First-principles data

- Pca2_1 HfO2 (001) slab in vacuum (6 cation layers), polar c axis, 1×2 cell, 2 OH⁻ on the P+ face and 2 H⁺ on the P− face, 2 Lu_Hf + 1 V_O per 52 Å² cell, Lu in the outermost cation layer of the P+ face: LDA on r2SCAN+rVV10 geometries (remark: the same calculation in r2SCAN+rVV10 missed its lab check; includes a lasting rearrangement of the host) segregation energy from the film's middle (negative if favorable) 0.07 eV per Lu